| Formula | Space group | Functional | Longitudinal speed of sound in a polycrystal [km/s] | Transverse speed of sound in a polycrystal [km/s] | Elastic Debye temperature [K] |
|---|---|---|---|---|---|
| BeMgO2 | #8 | r2SCAN | 8.977 | 4.573 | 728.5 |